First-principles data

gas-phase dissociative ionization e⁻ + TiCl(OMe) → TiCl⁺ + OCH3 + 2 e⁻ by ωB97M-V//ωB97X-D3(BJ) (remark: not checked against measurements; unsure, as CCSD(T) disagrees) → thermochemical threshold energy at 0 K 11.66 eV